Calculated properties

When Ti3CsO6 [C2/m] is calculated with r2SCAN, the shear modulus is 30 GPa and the elastic modulus (E) is 79 GPa.